DFT results

| crystal | case | theory | remark | quadrupole coupling C_Q of ¹⁷O [MHz] | field-gradient asymmetry η |
|---|---|---|---|---|---|
| amorphous InGaZnO₄ | O atom (bonded to 3 In and 1 Zn; 2.43 Å from the defect) at an O vacancy (charge 0; the missing O was bonded to 1 In and 3 Zn; nearest metals In at 1.5 Å, Zn at 2.0 Å, Zn at 2.1 Å, Zn at 2.2 Å and Ga at 3.9 Å) | DFT-r2SCAN | such values missed their lab check; a learned potential made the glass | -2.35 | 0.67 |